Calculated properties

Within PBEsol on r2SCAN+rVV10 geometries, an isolated slab with 2 metal-atom layers built from bulk ferroelectric Pca21 ZrO₂ in the (010) orientation (polar axis along c, clean surfaces) (remark: not checked against measurements; it may have no barrier to the lower form; only metastable) is found to have a surface energy σ (mean of both faces) of 1.55 J/m² and an energy with respect to the bulk monoclinic (P21/c) phase of 1351.2 meV per cation. a free-standing (100) slab of tetragonal (P42/nmc) Hf₀.₅Zr₀.₅O₂ with 8 cation layers ((hkl) in the 3.6 × 3.6 × 5.2 Å cell setting, Hf/Zr ordered in alternate planes, 1×2 in-plane supercell, no adsorbates) was studied in r2SCAN+rVV10 (remark: not checked against measurements; it may have no barrier to the lower form; only metastable), where its surface energy σ (mean of both faces) equals 1.86 J/m², its energy with respect to the bulk monoclinic (P21/c) phase equals 631.8 meV per cation, its E − E_min (E_min: lowest energy found for this film) equals 73 meV per cation and its abs(E_vac(top face) − E_vac(bottom face)) equals 0.38 eV.